First-principles data

According to r²SCAN, the (101) surface of BaPtSn3 in I4mm (ending in half a plane of Ba over Sn and Sn) has an electron work function of 2.8 eV.
According to r2SCAN+rVV10, a PbTe3(001) slab in P4/mmm (top layer a half-occupied layer of PbTe, then 2 Te) has a vertical relaxation of surface lead (negative towards the centre of the slab) of -0.18 angstrom and a vertical relaxation of surface tellurium (negative towards the centre of the slab) of -0.31 angstrom.